First-principles data

[PBEsol] Si: silicon with 2 B added and 3 Si removed, structure adf2cc: ΔE vs. initial structure = -0.32 eV